First-principles data

Compound  Symmetry  System  Functional  Result
Y2IrNi  No. 38  (010)-oriented surface, slab thickness = 11.6 Å  HSE06 hybrid DFT  work function 3.40 eV
Cs2CaICl3  No. 71  -  HSE06 hybrid DFT  density 3.046 g/cm³; mean distance to the nearest neighbour 2.968 Å; lattice constant a 5.463 Å; lattice constant b 6.135 Å; lattice constant c 17.54 Å; mean distance from I to its nearest neighbour 3.067 Å
Ca2Hf3ZrIr4  C222  -  r2SCAN meta-GGA  density 11.13 g/cm³; mean distance to the nearest neighbour 2.783 Å; lattice constant a 6.299 Å; lattice constant b 11.10 Å; lattice constant c 6.301 Å; mean distance from Hf to its 4 nearest neighbours 2.670 Å
Ag2HgGeSTe3  No. 8  bromine incorporated on the sulfur sublattice, sublattice concentration 1/4  r2SCAN meta-GGA  lattice constant a 9.010 Å; lattice constant b 8.998 Å; lattice constant c 7.502 Å; mean distance from the doped site to its 3 nearest neighbours 2.769 Å; change in volume per atom 2.979 %